r2SCAN gives the Nb2CN(11-20) surface [P3m1, No. 156] (slab thickness = 4.6 Å) an E_vac − E_F of 3.84 eV. HSE06 gives a thin (010)-oriented layer of La3RuSn (~7 Å thick, indexed on the ordered crystal's axes) a density of states N(E) averaged over approximately E_F ± 0.2 eV of 0.556 states/eV per atom.